DFT results

CaCdO2 (space group P4/mmm), (110) surface; r2SCAN; ionization potential (IP) 4.2 eV
K2AuP (space group Cmcm, #63), (100) surface; r2SCAN; ionization potential (IP) 1.6 eV
BaSiN2 (space group Cmce, #64), (010) surface; r2SCAN; ionization potential (IP) 1.7 eV
ordered BeTe0.5Se0.5 (space group I-42d, #122), (102) surface; r2SCAN+rVV10; ionization potential (IP) 5.8 eV
ordered Hg0.5Cd0.5O (space group C2/m, #12), (11-1) surface; r2SCAN; ionization potential (IP) 5.3 eV
Ba2YAlTe5 (space group Cmc21), (010) surface; r2SCAN; ionization potential (IP) 5.0 eV
scheelite-type PbWO4 (space group I41/a), (101) surface; r2SCAN+rVV10; ionization potential (IP) 6.1 eV
AgHg2AlSe4 (space group I-42m, #121), (001) surface; r2SCAN; ionization potential (IP) 5.6 eV